Calculated properties

Within r²SCAN+rVV10, the Al_Si defect (site 1 of 3) in Mn11Si5 (space group Pm-3m) (1 in 10) (remark: doubtful) is found to have an electronic density of states near the Fermi level (within about 0.4 eV) of 0.565 states/eV per atom, a spin polarization near the Fermi level of 94.82 %, a cell spin magnetic moment of 1.001 μB and a largest local magnetic moment (spin contribution) of 3.117 μB.

The V_In[0] defect (6-fold site) in a sheet of In3Se4 (28-atom cell) was studied in rev-vdW-DF2, where its electronic density of states near the Fermi level (within about 0.4 eV) equals 0.127 states/eV per atom.

WTe2 (space group Pmn2_1) was studied in LDA, where its electronic density of states near the Fermi level (within about 0.4 eV) equals 0.277 states/eV per atom.

Within r²SCAN+rVV10, the (11-20) surface of LaNiGe (space group P6_3/mmc) (4.1 Å film) is found to have an electronic density of states near the Fermi level (within about 0.2 eV) of 1.414 states/eV per atom.

The (110) surface of pyrite-type MgTe2 (12.4 Å film) was studied in revTPSS, where its ionisation energy equals 4.90 eV.

Within WC, the (010) surface of Ca2PdAu (space group P21/m) (8.9 Å film) (remark: doubtful: it includes the strain energy of another functional's geometry) is found to have a surface energy σ of 1.02 J m⁻².

Within r2SCAN, Au9Cu8Ag (space group C2/m) (middle pair) is found to have an electronic density of states near the Fermi level (within about 0.4 eV) of 0.293 states/eV per atom and a pair interaction energy (negative = attractive) of -0.070 eV.

Within MS0, the (100) surface of CuIn2PSe2 (space group I-4m2) (10.3 Å film) is found to have an ionisation energy of 4.45 eV.

Within PET-OMat-S (machine-learned potential), Hf3PdNiCuAl3 (space group P-6) is found to have a bulk modulus B0 of 128 GPa.

Ag3Sn2Sb2 (space group P-1) was studied in PBEsol (remark: doubtful: the cells may differ in a second way, such as a distortion that only some of them made, so their differences needn't come from the stated change), where its a equals 4.524 Å, its unit-cell edge length b equals 6.816 Å, its unit-cell edge length c equals 6.931 Å, its density equals 8.155 g cm⁻³ and its average nearest-neighbor distance equals 2.790 Å.

The (010) surface of ordered Mg0.5Cd0.25Zn0.25S (space group Cm) (9.9 Å film) was studied in PET-OMAD-S (machine-learned potential), where its surface energy σ equals 0.49 J m⁻².

The (10-11) surface of Y2Se3 (space group R-3c) (8.8 Å film) was studied in PET-OMat-S (machine-learned potential), where its surface energy σ equals 0.24 J m⁻².